Crystal  Space group  System  Theory  Remark  Result
GdTlS2  R-3m, No. 166  phosphorus-for-sulfur substitution, 25% P  TM  doubtful  total magnetization of the cell 14.02 Bohr magnetons; maximum local spin moment 6.762 Bohr magnetons
RhCu2In  P4/mmm, No. 123  germanium-for-indium substitution, 1 in 8  r2SCAN+SOC  -  electronic density of states near the Fermi level (within about 0.4 eV) 0.269 states/eV per atom
Pd5PtAl2  I4/mmm, No. 139  -  r2SCAN meta-GGA  -  electronic density of states near the Fermi level (within about 0.4 eV) 0.691 states/eV per atom; Hill-averaged shear modulus G_H 62.76 GPa; Young's modulus (Voigt–Reuss–Hill average) 170.0 GPa; Poisson's ratio (Voigt–Reuss–Hill average) 0.354; polycrystalline longitudinal elastic wave velocity v_l 4.998 km s⁻¹; aggregate shear-wave velocity V_S 2.375 km s⁻¹
Nb2In  I4/mmm, No. 139  neutral vacant indium site, 27-atom cell  HSE06 hybrid DFT  -  electronic density of states near the Fermi level (within about 0.4 eV) 0.597 states/eV per atom